First-principles data

r2SCAN+rVV10 predicts that the reaction Si-H + HBr → Si-Br + H2 of one molecule with one Si-H bond in hydrogenated amorphous silicon carbide (SiC:H) with 42% H (modelled as Si40C44H60) (at one 1.48 Å bond picked as typical, with the attacked Si bonded to 1 H, 1 C and 2 Si, and the leaving H to 1 Si, with the molecule beside it, before it reacts) (remark: the glass is a bond-switching model; other bonds change too; the molecule is no longer intact at the start) has a Bader charge on the attacked Si atom of 1.62 e, a QTAIM charge of the leaving H atom of -0.74 e, a net Bader charge on the reacting molecule's Br of -0.71 e and a partial charge (Bader) on the transferred H of -0.63 e.

r²SCAN gives a nearest-neighbor Ti(Si)–Vac(Si) pair in 4H-CSi (Si(h) and Si(k) sites, total magnetization 2 μ_B (q = -2) and 1 μ_B (q = -3)) (remark: from an extrapolated curve; such barriers missed their lab check, and real ones can be far lower) a height of the crossing point above the initial-state minimum in the configuration coordinate diagram, electron capture at q = -2 of 0.00 eV.

RPBE//r2SCAN+rVV10 gives the removal of one surface atom as NH3(g) on GaN(10-10), with one NH2 on each top Ga and one H on each top N, after adsorbing 6.1 HCl per nm² (0.99 nm² cell) (remark: not checked against measurements; an upper bound) a lowest-energy removal cost among the sites examined, any ligands taken off the surface of -0.05 eV.

HSE06-D3(BJ)//r2SCAN+rVV10 predicts that the reaction AlMe2(OiPr) → AlMe(OiPr)* + Me* (dissociative adsorption) on pristine amorphous InGaZnO4 (cell area 1.16 nm²) (remark: r2SCAN+rVV10 missed its lab check on barriers; a lower path may exist; one patch of a glass that a learned potential made) has an activation energy from the adsorbed state of 0.42 eV, a barrier height measured from the separated reactants of -2.99 eV and a reverse barrier of 0.12 eV.

ωB97M-V/C-PCM//B3LYP-D4 gives the aqueous cleavage of the Ge-Ge bond of GeH2-Ge on an edge of a ten-atom cage cut from germanium and capped with H, as on a (100) face (a cluster model of germanium) by water (3 additional explicit water molecules, pure water, direct pathway without an adduct) (remark: this method missed its lab check) a Gibbs free energy of the reactant complex relative to the separated reactants at 25 °C of 33.1 kJ mol⁻¹, a ΔG(INT1) relative to the separated reactants, bond broken with a new group on the center, 25 °C of 167.5 kJ mol⁻¹, a ΔG of the second intermediate vs. separated reactants (bond broken, new group bound to the center, 25 °C) of 161.2 kJ mol⁻¹, a G(TS3, H transfer) − G(isolated reactants) at 25 °C of 163.9 kJ mol⁻¹ and a relative Gibbs energy of the post-reaction complex (25 °C, separated reactants as zero) of 66.2 kJ mol⁻¹.

LAK on r2SCAN geometries gives an O atom (bonded to 2 In and 1 Ga at 1.85 to 2.14 Å) in a-InGaO (In:Ga = 3:1) (quenched sample no. 5, free of defects) (remark: such values missed their lab check; a learned potential made the glass) a C_Q(¹⁷O) of 5.30 MHz.

r2SCAN+rVV10 gives an F atom (bonded to Si; one of 2 alike) of intact adsorbed SiF2 on α-cristobalite SiO2 (101) with a trimethylsiloxy grafting density of 2.4 nm⁻² and a surface OH density of 2.4 nm⁻² (surface coverage 0.61 nm⁻²) (remark: one of several forms of this termination; at best metastable, as a reacted form is lower) a bond length d(F-Si) of 1.62 angstrom and a z coordinate relative to the highest non-hydrogen atom of the slab without adsorbate of -2.4 angstrom.

ωB97M-V//ωB97X-D3(BJ) (ωB97X-V for some structures) predicts that the gas-phase silylation MoI4 + SiH2Cl2 → Mo(SiHCl2)I3 + HI has an Eckart tunnelling factor κ at 100 °C for the highest TS of 1, an Eckart tunnelling factor κ at 200 °C for the highest TS of 1, an Eckart tunnelling factor κ at 300 °C for the highest TS of 1 and an Eckart tunnelling factor κ at 400 °C for the highest TS of 1.

LC-ωPBE-D3(BJ)/SMD//B3LYP-D4 gives the wet chemical oxidation of the Zn-Se bond in ZnSe (cluster model Zn(OH)(H2O)2-SeH) by aqueous Br2 (1 M etchant, +3 explicit H2O, multi-step oxidation) (remark: this method missed its lab check; in ωB97M-V/SMD it lies below a neighboring minimum, so is no barrier from that side; includes the metal's uptake of water; the metal may hold too few waters) a Gibbs energy of the second transition state relative to the separated reactants (Zn-Se breaks and Br-Br breaks, 25 °C) of -47.8 kJ/mol.

r2SCAN with semicore states predicts that an O atom (bonded to 3 Ga at 1.84 to 1.94 Å) (the 2nd highest in coupling of 3 such) in amorphous-phase Ga2O3 (quenched sample no. 5, free of defects) (remark: such values missed their lab check; a learned potential made the glass) has a C_Q(¹⁷O) of 4.21 MHz.

HSE06 on r2SCAN+rVV10 geometries predicts that polar orthorhombic (Pca21) HfO2 with Sn on 6.25% of the cation sites ((001) film at -2% biaxial strain, one quasi-random Hf30Sn2O64 cell, uniform polarization reversal through the tetragonal structure) has a calculated band-gap energy (at the transition state) of 5.9 eV.

HSE06 ΔSCF gives an O atom (bonded to 2 Al at 1.73 to 1.83 Å and 1 Hf at 2.15 Å; 0.6 Å into the amorphous Al2O3 from the interface) in a stack of interface model of orthorhombic HfO2(100) on a-Al2O3 (remark: atoms' shifts narrowly missed their lab check; one small model of the interface) an O 1s CLS vs. mean BE inside a-Al2O3 of -0.67 eV.

GGA-PBEsol predicts that the band of the symmetric N-H stretch of NH2 bonded to two Mo (2 modes per cell) at the reacting site after the step N2H4 → NH2* + NH2* (N2H4 dissociates at its N-N bond) on clean Mo(110) (1.1 nm² surface cell) (remark: not checked against measurements; the product may have lower forms) has an infrared band strength per cell for out-of-plane polarisation of 0.2 km/mol.

r²SCAN predicts that an In atom (bonded to 6 O; 3.87 Å from the defect) at an O vacancy (charge +2; the missing O was bonded to 2 In and 2 Zn; nearest metals Zn at 2.2 Å, In at 2.5 Å, Zn at 2.6 Å, In at 2.7 Å and Zn at 3.6 Å) in amorphous In-Ga-Zn oxide (In:Ga:Zn = 3:1:1) (remark: not checked against measurements; a learned potential made the glass; without the cell's charged background, about 0.2 eV higher per unit of positive charge; with the core hole its sign may differ) has an initial-state In 1s core-level shift (CLS) from the mean In binding energy in the defect-free film of 0.07 eV and an initial-state ΔBE(In 1s) vs. the same atom without the defect of 0.15 eV.

r2SCAN+rVV10 predicts that one Nb atom on a substrate-free InSe single layer with an isolated Se vacancy in the uppermost Se plane (where the adatom comes to rest from above, 2D periodic sheet model with 63 atoms) has a highest occupied molecular orbital (HOMO) energy with respect to the vacuum on the atom's side of the sheet of -5.30 eV and a bottom empty electronic level, measured from the vacuum level on the side where the atom sits of -4.31 eV.

RPBE on r2SCAN geometries gives Au diffusing by the vacancy mechanism in RuTi (Pm-3m) (substituting for Ti, as a complex with a vacant Ti site) (remark: not checked against measurements; may not be converged with the cell's size) a solute–vacancy binding energy (positive = attractive) of -0.31 eV.